{"formula": "TiO2 (titanium(IV) oxide)", "sg": "Pnma", "case": "+0.75% shear strain between [100] and [001]", "measured": "TiO2 (TiO2(B)): band gap 3.0 eV (n-type)", "xc": "DFT-HSE06", "calculated band gap [eV]": 4.75}